| formula | space group | method | remark | result |
|---|---|---|---|---|
| As6 Bi2 Sn3 | R3m, no. 160 | r2SCAN+rVV10 | - | total DOS at the Fermi energy calculated with SOC 0.23 per eV per atom |
| Ag8 Te1 | I4/mmm, no. 139 | r²SCAN | metallic, and in good metals electrons carry most of the heat | Pugh ratio (K/G) 4.01; longitudinal wave speed cL 3.46 km/s; shear sound velocity 1.50 km/s; average sound velocity 1.69 km/s; Debye temp. 190 K; κph,min 0.51 W/mK |
| HfTaTc2 | Fm-3m | r²SCAN | - | abs. cross section per particle volume (small sphere in water, 400–700 nm) 6.7 μm²/μm³; abs. cross section per particle volume (small sphere in water, 700–1350 nm) 7.7 μm²/μm³ |
| Au2 Sc1 Zr1 | Pm, no. 6 | r²SCAN | - | heat of formation -0.72 eV/atom |
| Ag1 Ba2 O6 Tl2 | C2/m, no. 12 | r²SCAN | - | per-atom electron population of the occupied Ba(5p) states 5.9; centre of gravity of the occupied Ba 5p states with respect to the Fermi energy -12.40 eV; per-atom electron population of the occupied O(2p) states 4.9; centre of gravity of the occupied O 2p states with respect to the Fermi energy -3.59 eV |
| Na2 Sb2 Se6 Zr1 | C2/m, no. 12 | HSE06 | - | calculated smallest direct band-gap energy Eg,dir 1.72 eV; calculated Eg (with SOC) 1.54 eV; calculated smallest direct gap including spin–orbit coupling (SOC) 1.66 eV |
| Ga2 La2 Mg1 | P4/mbm, no. 127 | r²SCAN | - | La 5d partial density of states at the Fermi level per eV per La atom 1.33; La 4f partial density of states at the Fermi level per eV per La atom 0.12; Ga 4s partial density of states at the Fermi level per eV per Ga atom 0.026; Ga 4p partial density of states at the Fermi level per eV per Ga atom 1.11 |
| La3SbO3 | C2/m | r²SCAN | - | mean Bader effective charge QB of La 1.95 e; mean Bader effective charge QB of Sb -1.66 e; mean Bader effective charge QB of O -1.40 e |
| RbBa2OsO6 | P21/c | r²SCAN | - | DOS at EF 0.22 per eV per atom |
| Sr2BiGaTe5 | Cmc21 | r2SCAN+rVV10 | - | electron effective mass 0.20 m_e |
| NaPb2MnBr8 | P2/m | r2SCAN+U+rVV10 | - | Pb 6s partial density of states at the Fermi level per eV per Pb atom 0.26; Pb 6p partial density of states at the Fermi level per eV per Pb atom 0.017; Mn 3d partial density of states at the Fermi level per eV per Mn atom 0.24; Br 4p partial density of states at the Fermi level per eV per Br atom 0.35 |
| Ca1 In2 Ir4 Sn4 | I-42m, no. 121 | r²SCAN | - | heat of formation -0.47 eV/atom |
| Ag6 Se1 Te2 | C2/c, no. 15 | r2SCAN+rVV10 | - | mean Bader effective charge QB of Ag 0.18 e; mean Bader effective charge QB of Te -0.26 e; mean Bader effective charge QB of Se -0.57 e |
| Bi4 Sc5 Te1 | I4/m, no. 87 | r2SCAN+rVV10 | - | total DOS at the Fermi energy calculated with SOC 0.31 per eV per atom |
| As1 Au1 O4 | C2/c, no. 15 | GW (G0W0@r2SCAN) | - | calculated band gap Eg 4.30 eV |
| BaAgScSeS2 | Cmcm | r²SCAN | - | electric field gradient Vzz at Ag -4.38 ×10²¹ V/m²; EFG asymmetry parameter η at the Ag site 0.89; electric field gradient Vzz at Ba -3.24 ×10²¹ V/m²; EFG asymmetry parameter η at the Ba site 0.52; modulus of the barium nuclear quadrupole coupling e²Qq/h 18.5 MHz; highest ν_NQR(Ba) 9.65 MHz |
| Ba4SrMo3O12 | Immm | r2SCAN+U | - | per-atom electron population of the occupied Ba(5p) states 5.9; occupied Ba 5p band center relative to the valence band maximum -12.77 eV; per-atom electron population of the occupied Mo(4d) states 3.6; occupied Mo 4d band center relative to the valence band maximum -4.91 eV; per-atom electron population of the occupied O(2p) states 5.0; occupied O 2p band center relative to the valence band maximum -3.87 eV |
| Au2 Cs2 Hg1 | C2/c, no. 15 | HSE06 | - | calculated smallest direct band-gap energy Eg,dir 0.32 eV; calculated Eg (with SOC) 0.13 eV; calculated smallest direct gap including spin–orbit coupling (SOC) 0.32 eV |
| S2 Se1 Y2 | Immm, no. 71 | r2SCAN+rVV10 | - | electron density-of-states effective mass 0.59 m_e; CB effective density of states at room temperature 1.1e+19 cm⁻³; energy offset of the second conduction band from the first 1.09 eV; hole effective mass mp* 0.75 m_e; valence band DOS mass 1.5 m_e; Nv at room temperature 4.5e+19 cm⁻³ |
| MgRhB | P6222 | r²SCAN | metallic, and in good metals electrons carry most of the heat | electron thermal conductivity ke at room temperature (WF law) 5.8 W/mK; Pugh ratio (K/G) 2.08; longitudinal wave speed cL 6.76 km/s; shear sound velocity 3.66 km/s; average sound velocity 4.08 km/s; Debye temp. 525 K; κph,min 1.5 W/mK |
| Br1 Cl3 Cs2 Pb1 | I4mm, no. 107 | r2SCAN+rVV10 | - | calculated smallest direct gap including spin–orbit coupling (SOC) 1.96 eV |
| Bi8 Se3 | R-3m, no. 166 | r2SCAN+rVV10 | - | ε2^inter(3 eV) 22; ε2^inter(5 eV) 4.5 |
| Ba4 Br1 Cl1 Se2 | P2/m, no. 10 | r2SCAN+rVV10 | - | DOS at EF 0.43 per eV per atom |
| F6 Lu1 Mn1 | I4/mmm, no. 139 | r2SCAN+U | - | heat of formation -3.52 eV/atom |